Simulation summary

Compound; System; Theory; Remark; Result
α-cristobalite SiO2(101) with 4.9 single silanols per nm²; etch step (*O)3Si(SH) + HF(g) + H2O(g) → (*O)2SiF(SH) + *OH + H2O(g) (HF breaking the Si-O back bond, with H2O as the proton's relay), 1.63 nm² cell; r2SCAN+rVV10; -; "ΔZPE‡ (relative to the adsorbed state) 0.02 eV; zero-point energy difference, transition state minus isolated reactants 0.20 eV; zero-point vibrational energy (ZPVE) correction to the coadsorption energy of the two unreacted molecules 0.18 eV; ZPE correction to the reaction energy (separated reactants → separated products) 0.11 eV"
α-AlF3(01-12) carrying one AlF3 adspecies; "ligand transfer F* + SiCl4 → Cl* + SiFCl3, which hands Cl to the added Al atom (originally bonded to 5 F; already with 1 Cl in place of as many F), 1.92 nm^2 surface supercell"; r2SCAN+rVV10; -; "zero-point energy correction to the activation barrier, relative to the adsorbed state -0.02 eV; zero-point contribution to the energy of the transition state above the separated reactants 0.00 eV; change in zero-point energy on adsorption, before reaction 0.02 eV; ZPE correction to the reaction energy (separated reactants → separated products) 0.00 eV"
NH2/NH-terminated β-Si3N4(0001) (6.0 and 6.0 nm⁻², respectively); "etch step (*N)SiF3 + H2O(g) → *NH + SiF3(OH)(g) (H2O breaking the last Si-N back bond; once the site has reacted with 2 HF; the site also has a dative bond), 1.50 nm^2 surface supercell"; r2SCAN+rVV10; the reference surface relaxed to a lower form; "zero-point energy correction to the activation barrier, relative to the adsorbed state -0.07 eV; zero-point contribution to the energy of the transition state above the separated reactants 0.03 eV; change in zero-point energy on adsorption, before reaction 0.1 eV; ZPE correction to the reaction energy (separated reactants → separated products) 0.06 eV"
Ge(111) with one Cl bonded to every outermost Ge atom; etch step (*Ge)3GeCl + Cl(g) → (*Ge)2GeCl2 + *Ge• (Cl• breaking the Ge-Ge back bond), 1.25 nm^2 surface supercell; r2SCAN+rVV10; "its electronic state is in doubt; the saddle may be that of another motion"; zero-point correction to the activation barrier (from an intermediate) -0.04 eV
RuAl(110) with a terrace Br coverage of 4.0 nm⁻²; etch step *AlBr2 + *Br → AlBr3(g) (the Al is an adatom, and takes Br from the terrace), 1.00 nm^2 surface supercell; r2SCAN+rVV10; r2SCAN+rVV10's magnetism here may be an artefact; "zero-point correction to the activation barrier 0.00 eV; zero-point vibrational energy correction to the reaction energy, final state the separated products -0.02 eV"
chlorine-terminated Si(001)-2×1 surface with one carbon atom just beneath the reaction site; reaction H(g) + Cl* → HCl(g) (abstraction by a radical) at a surface Si atom, periodic surface cell, 2.36 nm²; r2SCAN+rVV10; -; "ΔZPE‡ (transition state minus adsorbed state) -0.01 eV; zero-point vibrational contribution to the energy of the activated complex, relative to the separated reactants 0.02 eV; zero-point vibrational contribution to ΔE_ads in the pre-reaction state 0.03 eV; ZPE correction to the reaction energy, separated reactants → separated products 0.13 eV"
OH-terminated amorphous Ta2O5 (4.7 OH/nm²); reaction O-H* + TiCl4 → O-TiCl3* + HCl (first ligand exchange), periodic surface cell, 1.27 nm²; r2SCAN+rVV10; one patch of a glass that a learned potential made; "ΔZPE‡ (transition state minus adsorbed state) -0.08 eV; zero-point vibrational contribution to the energy of the activated complex, relative to the separated reactants -0.07 eV; zero-point vibrational contribution to ΔE_ads in the pre-reaction state 0.01 eV; ZPE correction to the reaction energy, separated reactants → separated products -0.12 eV"
clean Si(001)-2×1 with rebonded SB steps; reaction H2O(g) → OH* + H* (dissociative adsorption) at the two atoms of the upper terrace's last dimer (bare Si and bare Si), 4.73 nm² cell; r2SCAN+rVV10; the steps were kept buckled, though a level form with spins is lower in some methods; "ΔZPE‡ (transition state minus adsorbed state) -0.14 eV; zero-point vibrational contribution to the energy of the activated complex, relative to the separated reactants -0.05 eV; zero-point vibrational contribution to ΔE_ads in the pre-reaction state 0.09 eV; zero-point vibrational contribution to the energy of reaction, with the separated reactants as the zero of energy and the product as the final state 0.02 eV"
bare TiO2 anatase (101); etch step CHF3(g) → CHF2 (on 1 O and 1 Ti) + F (on 1 Ti) (CHF3 breaking its C-F bond), 1.16 nm^2 surface supercell; r2SCAN+rVV10; -; "zero-point energy correction to the activation barrier, relative to the adsorbed state -0.05 eV; zero-point contribution to the energy of the transition state above the separated reactants -0.03 eV; change in zero-point energy on adsorption, before reaction 0.02 eV; difference in zero-point vibrational energy between the product and the separated reactants 0.01 eV"
adsorbate-free amorphous HfO2; etch step CH3F(g) → CH3 (on 1 O) + F (on 1 Hf) (CH3F breaking its C-F bond), 1.19 nm^2 surface supercell; r2SCAN+rVV10; one patch of a glass that a learned potential made; "zero-point energy correction to the activation barrier, relative to the adsorbed state -0.06 eV; zero-point contribution to the energy of the transition state above the separated reactants 0.00 eV; change in zero-point energy on adsorption, before reaction 0.06 eV; difference in zero-point vibrational energy between the product and the separated reactants 0.05 eV"
hydrogen-passivated (2×1) reconstruction of the silicon (001) surface, outside the reaction site; "reaction Si2H6(g) → SiH3* + SiH3* (dissociative adsorption; SiH3 goes to the Ge atom and SiH3 to the Si atom) at neighbouring atoms of two dimers in one row (bare Si and bare Ge), periodic surface cell, 2.36 nm²"; r2SCAN+rVV10; -; "ΔZPE‡ (transition state minus adsorbed state) 0.01 eV; zero-point vibrational contribution to the energy of the activated complex, relative to the separated reactants 0.02 eV; zero-point vibrational contribution to ΔE_ads in the pre-reaction state 0.01 eV; zero-point vibrational contribution to the energy of reaction, with the separated reactants as the zero of energy and the product as the final state 0.05 eV"
hydroxylated alpha-Al2O3 (0001) surface with 15.3 bridging OH groups per square nanometre; reaction O-H* + SiMe3(NHSiMe3) → O-SiMe3* + SiMe3(NH2) (first ligand exchange), periodic surface cell, 1.37 nm²; r2SCAN+rVV10; -; "ΔZPE‡ (transition state minus adsorbed state) -0.01 eV; zero-point vibrational contribution to the energy of the activated complex, relative to the separated reactants 0.01 eV; zero-point vibrational contribution to ΔE_ads in the pre-reaction state 0.01 eV; ZPE correction to the reaction energy, separated reactants → separated products -0.02 eV"